* anatase TiO₂ co-doped with 2 Sc substituting for Ti and 2 interstitial H per 8 formula units, lowest in energy of the arrangements tried, relaxed to σij = 0, P1̄ space group, ideal anatase frame with a ≤ b, one domain, fixed-strain response at 0 K: LDA (remark: the same calculation in r2SCAN+rVV10 missed its lab check) mean static permittivity 31.6, static permittivity along a 39.6, static permittivity along b 37.1, static permittivity along c 18.0
* reaction SO(OH)(g) → S(OH)(g) + O(g): r2SCAN-D4//ωB97X-D3(BJ) (remark: not checked against measurements) bond dissociation energy at 0 K 5.15 eV
* (101) surface of α-cristobalite SiO₂ with a single-silanol density of 4.9 nm⁻², Zr atom (in Cl3Zr; bonded to 3 Cl, and to 2 O of the surface) of the adsorbed product of the step O-SiMe3* + ZrCl4 → O-ZrCl3* + SiMe3Cl (earlier: SiMe3(NMe2) binds at O-H and loses NMe2 as HNMe2), coverage 0.61 × 10¹⁴ cm⁻²: r2SCAN on r2SCAN+rVV10 geometries (remark: the product may have lower forms) Bader charge of Zr (ground state) 2.48 e, Bader charge of Zr (with the core hole, counting its charge) 2.46 e, adsorbate's gain of Bader electrons with the core hole (which overstates the charge transfer) 0.33
* low-density a-InGaZnO₄ (ρ = 5.53 g/cm³), O atom (bonded to 2 In and 1 Ga; 3.15 Å from the defect) at interstitial H (charge -1; as H on metal; nearest metals In at 1.9 Å, In at 2.3 Å, Ga at 3.2 Å, In at 3.2 Å and In at 3.3 Å): r2SCAN (remark: such values missed their lab check; a learned potential made the glass; usually not the lowest form at this charge) quadrupole coupling C_Q of ¹⁷O 4.72 MHz, field-gradient asymmetry η 0.56
* a-In-Zn-O (cation ratio In:Zn = 5:1), O atom (bonded to 3 In and 1 Zn; 3.88 Å from the defect) at an O vacancy holding one H (charge +1; as H on metal; the missing O was bonded to 4 In; nearest metals In at 2.2 Å, In at 2.3 Å, In at 2.5 Å, In at 2.7 Å and Zn at 2.9 Å): LAK on r2SCAN geometries (remark: such values missed their lab check; a learned potential made the glass; the sign means little, as η is near 1) quadrupole coupling C_Q of ¹⁷O 2.33 MHz
* Ge [Fd-3m], perfect screw dislocation, Burgers vector 1/2⟨110⟩, line along ⟨110⟩, core structure: shuffle set, in the middle of a six-membered ring, dipole array with cores 19 Å apart: dielectric-dependent r2SCAN hybrid on r2SCAN geometries (remark: not checked against measurements; the cell has little or no gap, so it may not be converged; an electronic state is unsure) line energy (core and elastic parts) 0.973 eV/Å
* reaction Rh(acac)3* → Rh(acac)2* + acac* on Si-terminated MnP-type RhSi(011) (axes b < a < c), acac: acetylacetonate: rev-vdW-DF2 (remark: this method missed its lab check; the path may rise further; only an estimate, as no saddle converged) activation barrier from the adsorbed reactant 0.61 eV, energy of the transition state relative to the gas-phase reactant -1.09 eV
* a-Ga-Zn-O (cation ratio Ga:Zn = 1:1), O atom (bonded to 1 Ga and 2 Zn; 3.12 Å from the defect) at an O vacancy holding two H (charge 0; as two H on metals; the missing O was bonded to 2 Ga and 1 Zn; nearest metals Ga at 1.8 Å, Zn at 1.9 Å, Ga at 2.2 Å, Zn at 3.2 Å and Ga at 3.2 Å): r2SCAN (remark: not checked against measurements; a learned potential made the glass; with the core hole its sign may differ) initial-state O 1s binding-energy shift (relative to its element's mean in the defect-free film) -0.51 eV, initial-state O 1s binding-energy shift (relative to the same atom without the defect) -0.23 eV
* neutral K atom interacting with a neutral Ca atom in vacuum, μ < 0 if Ca is δ−, lowest-energy electronic solution found: scalar-relativistic r2SCAN dipole moment (0.5 Å apart) 1.16 D, dipole moment (0.6 Å apart) 0.23 D, dipole moment (0.7 Å apart) 0.19 D, dipole moment (0.8 Å apart) 0.33 D, dipole moment (0.9 Å apart) 0.35 D, dipole moment (1 Å apart) 0.32 D
* metallic silver [Fm3̄m, cubic], exchange of a solute Mg atom with a neighboring Ag vacancy, hop length 2.9 Å, hop vector (0, 0.5, 0.5) in units of the lattice vectors a, b, c: r2SCAN + a wind-force scattering model (remark: this method missed its lab check) electron-wind coefficient K, the wind's effective charge times the resistivity (negative if pushed along the electron flow) (current along the jump) -56 μΩ cm
* CNH* → NH* + C* on Mo(321): harmonic transition-state theory on RPBE//rev-vdW-DF2 log10 of the forward rate constant in s⁻¹ (200 °C) 4.1, log10 of the forward rate constant in s⁻¹ (300 °C) 5.7, log10 of the forward rate constant in s⁻¹ (400 °C) 6.8, log10 of the backward rate constant in s⁻¹ (300 °C, per site at unit coverages) -1.0
* carborundum [F4̄3m, cubic], γ-line for a rigid shift of 1/2[11̄0] on the (111) plane, shuffle set, 3% compressive strain normal to the slip plane, including work against the constant normal stress: PBEsol on r2SCAN geometries (remark: not checked against measurements) unstable stacking fault energy (relaxed only along the normal) 3835 mJ/m²